Calculated properties

r²SCAN + T-matrix and Boltzmann transport gives the point defect Cl(i) in boron nitride (BN) [F-43m, cubic] (charge +1, defect conc. 1E20 cm-3, w/o free-carrier scattering) (remark: this method missed its lab check on dopants that give free carriers; the defect's scattering is probably a little low; may not be converged in the phonon mesh; rough, as a distortion around the defect is nearly unstable) a lattice thermal conductivity suppression (1 − κL/κL,0) at 300 K of 74 % and a 300 K thermal resistivity rise due to defects of 3.5 m K/kW. HSE06 (partly with r²SCAN force constants) + T-matrix and Boltzmann transport gives the point defect Pb(Si) in β-silicon nitride (neutral defects, 1 × 10²⁰ cm⁻³, directionally averaged) (remark: the same calculation in r2SCAN missed its lab check; this method makes the pure crystal's conductivity far too high; a defect's relative effect may be much too large) a lattice thermal conductivity suppression (1 − κL/κL,0) at 300 K of 74 %. PBEsol (partly with r²SCAN force constants) + T-matrix and Boltzmann transport gives Al on Sn's site in rutile SnO2 [P42/mnm] (neutral, 1 unpaired electron, 1e20 defects/cm³, averaged over directions) (remark: the same calculation in r2SCAN missed its lab check; leaves out scattering by the defect's spin or reorientation; sensitive to a small gap between the defect's levels) a lattice thermal conductivity suppression (1 − κL/κL,0) at 300 K of 30 % and a 300 K thermal resistivity rise due to defects of 11 m K/kW. HSE06 (partly with r²SCAN force constants) + T-matrix and Boltzmann transport gives La on Al's site in zinc-blende AlP [F-43m] (neutral, 1e20 defects/cm³) (remark: the same calculation in r2SCAN missed its lab check; from a small supercell, whose images affect the defect strongly) a lattice thermal conductivity suppression (1 − κL/κL,0) at 300 K of 64 % and a 300 K thermal resistivity rise due to defects of 17 m K/kW.